| compound | symmetry | functional | result |
|---|---|---|---|
| Sc2Ga8Al | P4/mmm | r²SCAN | mean Bader basin volume (Sc) 11.3 Å³; mean Bader basin volume (Ga) 19.9 Å³; mean Bader basin volume (Al) 11.2 Å³ |
| Cr2NiPt6 | Fmmm | r²SCAN | mean Bader charge (Cr) 1.13 e; mean Bader charge (Ni) 0.37 e; mean Bader charge (Pt) -0.44 e |
| Ba6Si5N2 | Pmmn | r²SCAN | resistivity times mean free path along worst axis 788 ×10⁻¹⁶ Ω m² |
| Cs4K2CuSi2O8 | P42/mnm | r2SCAN+U | other spins edge below the valence band top 0.40 eV; other spins edge above the conduction band bottom 1.28 eV |